DFT results

r²SCAN+SOC run on Ta4V4Pd [Cm] (remark: doubtful: it includes the strain energy of another functional's geometry) finished: enthalpy of mixing ΔH_mix from the I4/mmm end members Ta8Pd and V8Pd = 24.78 meV atom⁻¹